DFT results

Task: estimate the RPA+rSE@PBEsol//r2SCAN+rVV10 result for MeNH2 adsorbed on Si(100)-(2×1), with one Cl on each dimer atom (non-dissociative adsorption, θ = 0.85 nm⁻²) (remark: not checked against measurements).
Answer: adsorption energy (negative if bound) -0.45 eV

Task: estimate the vdW-DF2 result for Si(nPr)Cl3 adsorbed on bare Cu(111) (non-dissociative adsorption, θ = 1.14 nm⁻²) (remark: the same calculation in r2SCAN+rVV10 missed its lab check; at best metastable, as a reacted form is lower in r2SCAN+rVV10).
Answer: adsorption energy (negative if bound) -0.54 eV

Task: estimate the rev-vdW-DF2 result for atomic H adsorbed on TiN(111), with a full layer of F in the places of the next N (surface concentration 1.08E14 cm-2) (remark: not checked against measurements; an idealized termination; a bond of the surface opens).
Answer: adsorption energy (negative if bound) -1.38 eV and adsorption energy (against half a free H2 molecule) 1.05 eV

Task: estimate the ωB97M-V//r2SCAN+rVV10 result for hexafluorobutadiene adsorbed on fluorinated monoclinic HfO2(-111), with 18.3 F per nm² (coverage 0.76 per nm², intact) (remark: not checked against measurements; the surface is metastable, as it has a lower form).
Answer: adsorption energy (negative if bound) -0.65 eV

Task: estimate the HSE06-D3//r2SCAN+rVV10 result for NH2 adsorbed on diamond(100)-(2×1) with one H on each dimer atom (non-dissociative adsorption, θ = 0.99 nm⁻²) (remark: not checked against measurements).
Answer: adsorption energy (negative if bound) -0.14 eV

Task: estimate the rev-vdW-DF2 result for Al(C2H5)2Cl on the Al/Sc-terminated (111) surface of Al3Sc (remark: this method missed its lab check).
Answer: adsorption energy (negative if bound) -1.69 eV and formation energy (against Al(s), CH4(g), HCl(g) and H2(g)) 0.03 eV

Task: estimate the rev-vdW-DF2 result for 1,3-dimethylimidazol-2-ylidene adsorbed on bare W(110) (non-dissociative adsorption, θ = 0.88 nm⁻²) (remark: the same calculation in r2SCAN+rVV10 missed its lab check).
Answer: adsorption energy (negative if bound) -3.67 eV

Q: What does vdW-DF2 give for GaMe3 adsorbed on bare θ-TaN(0001), ending in Ta (non-dissociative adsorption, θ = 1.12 nm⁻²) (remark: the same calculation in r2SCAN+rVV10 missed its lab check; the surface is metastable, as it has a lower form; at best metastable, as a reacted form is lower in r2SCAN+rVV10)?
A: The adsorption energy (negative if bound) is -1.20 eV.

Task: estimate the RPA@PBEsol//r2SCAN+rVV10 result for NH3 adsorbed on amorphous SiO2 with 4.1 F per nm² (non-dissociative adsorption, θ = 0.69 nm⁻²) (remark: not checked against measurements; one small patch, and a learned potential made the glass; the surface is metastable, as it has a lower form).
Answer: adsorption energy (negative if bound) -0.47 eV

Q: What does HSE06-D3//r2SCAN+rVV10 give for N2 adsorbed on the clean GaN(10-10) surface (non-dissociative adsorption, θ = 1.01 nm⁻²) (remark: not checked against measurements)?
A: The adsorption energy (negative if bound) is -0.27 eV.

Task: estimate the r2SCAN+rVV10 result for Pt(MeCp)Me3 adsorbed on fluorinated monoclinic ZrO2(-111), with 18.0 F per nm² (coverage 0.75 per nm², intact) (remark: not checked against measurements; the surface is metastable, as it has a lower form; a bond of the surface opens).
Answer: adsorption energy (negative if bound) -0.76 eV

Task: estimate the r2SCAN+rVV10 result for H2O adsorbed on the clean RuO2(110) surface (non-dissociative adsorption, θ = 0.85 nm⁻²) (remark: this method missed its lab check; the slab's magnetism is unchecked; the slab's magnetism is probably much exaggerated).
Answer: adsorption energy (negative if bound) -1.42 eV

Q: What does r2SCAN+rVV10 give for CrO2Cl2 bound to hydroxylated α-Al2O3(0001), areal density of bridging OH 15.3/nm² (non-dissociative adsorption, θ = 0.73 nm⁻²) (remark: not checked against measurements; the gap nearly closes, so it's sensitive to the cell and method)?
A: The adsorption energy (negative if bound) is -0.54 eV.

Q: What does rev-vdW-DF2//r2SCAN+rVV10 give for N2H4 adsorbed on Si0.5Ge0.5(100)-(2×1), with one Cl on each dimer atom (coverage 0.82 per nm², intact) (remark: not checked against measurements; one random arrangement of the alloy)?
A: The adsorption energy (negative if bound) is -0.67 eV.

Task: estimate the r2SCAN+rVV10 result for the BH3/C54-TiSi2(001) adsorption system with a bare substrate (non-dissociative adsorption, θ = 0.64 nm⁻²) (remark: not checked against measurements; the thin slab distorts; counts from the monomer, though the vapour can be largely dimers; the surface is metastable, as it has a lower form; a bond of the surface opens).
Answer: adsorption energy (negative if bound) -2.29 eV

Q: What does r2SCAN+rVV10//rev-vdW-DF2 give for CO adsorbed on Rh(211) with an O precoverage of 15.0 nm⁻² (surface cell area 1.07 nm²) (remark: the same calculation in rev-vdW-DF2 missed its lab check on clean surfaces; an adsorbed state may be short-lived; the search may have missed a lower arrangement of the layer; the slab's lower magnetic state isn't used)?
A: The adsorption energy (negative if bound) is -1.28 eV and the change in adsorption energy from the clean surface (positive if weaker) is 1.09 eV.

Q: What does optB88-vdW//rev-vdW-DF2 give for CH3 adsorbate on Al-terminated γ-TiAl (110) (remark: the same calculation in rev-vdW-DF2 missed its lab check)?
A: The adsorption energy (negative if bound) is -1.89 eV and the formation energy (against CH4(g) and H2(g)) is 0.52 eV.

Task: estimate the r2SCAN+rVV10//rev-vdW-DF2 result for Ir(acac)(CO)2 adsorbed on Ir(111) precovered with 7.4 O per nm² (1.61 nm² cell, acac: acetylacetonate) (remark: the same calculation in rev-vdW-DF2 missed its lab check on clean surfaces).
Answer: adsorption energy (negative if bound) -2.01 eV and change in adsorption energy from the clean surface (positive if weaker) 1.55 eV

Q: What does rev-vdW-DF2 give for Al(CH3CH(CH2)CH3)F2 adsorbate on NiAl(110) with mixed Al/Ni termination (remark: this method missed its lab check)?
A: The adsorption energy (negative if bound) is -1.90 eV and the formation energy (against Al(s), CH4(g), HF(g) and H2(g)) is -2.03 eV.

Q: What does ωB97M-V//r2SCAN+rVV10 give for Ti(OiPr)4 adsorbed on β-Si3N4(0001) with 6.0 F and 6.0 NH per nm² (non-dissociative adsorption, θ = 0.67 nm⁻²) (remark: not checked against measurements)?
A: The adsorption energy (negative if bound) is -1.17 eV.

Task: estimate the r2SCAN+rVV10 result for SiCl4 on bare TiO2 anatase (001) (non-dissociative adsorption, θ = 0.78 nm⁻²) (remark: not checked against measurements; the real surface's reconstruction is left out; at best metastable, as a reacted form is lower in r2SCAN+rVV10).
Answer: adsorption energy (negative if bound) -1.97 eV

Task: estimate the RPBE//rev-vdW-DF2 result for Ru(PhEt)(chd) adsorbed on Ru(0001) precovered with 7.5 NH per nm² (1.59 nm² cell, PhEt: ethylbenzene, chd: 1,3-cyclohexadiene) (remark: the same calculation in rev-vdW-DF2 missed its lab check on clean surfaces).
Answer: adsorption energy (negative if bound) 0.35 eV

Task: estimate the HSE06-D3//r2SCAN+rVV10 result for AlMe3 adsorbed on 4H-SiC(000-1), with one H on each top C atom (non-dissociative adsorption, θ = 1.02 nm⁻²) (remark: not checked against measurements; counts from the monomer, though the vapour can be largely dimers).
Answer: adsorption energy (negative if bound) -0.59 eV

Task: estimate the r2SCAN+rVV10 result for Al(NMe2)3 adsorbed on bare Mo(110) (non-dissociative adsorption, θ = 0.89 nm⁻²) (remark: this method missed its lab check; counts from the monomer, though the vapour can be largely dimers).
Answer: adsorption energy (negative if bound) -3.49 eV